initially bare Ag(111), after adsorbing 13.9 O per nm², 0.86 nm² cell; r2SCAN+rVV10 (remark: a rebuilt layer, which a real surface needn't reach; from a provisional projection); mean ICOHP per O–Ag bond, added O with 4 Ag neighbours: -1.89 eV; ICOBI bond index of the O–Ag bonds, averaged over added O with Ag coordination number 4: 0.30